Calculated properties

Crystal	System	Method	Remark	Core-level O 1s binding-energy shift (relative to O bonded to C in gaseous Ru(chd)(CO)3) [eV]
hydroxylated monoclinic HfO2 (-111) facet with 2.3 terminal OH and 2.3 μ-OH groups per nm²	O atom (in C8H8O2Ru; bonded to C) of the adsorbed product of the step Ru(chd)(CO)3 → Ru(chd)(CO)2* + CO (chd = 1,3-cyclohexadiene), coverage = 0.76/nm2	HSE06 ΔSCF on r2SCAN+rVV10 geometries	not checked against measurements; the product may have lower forms	-1.00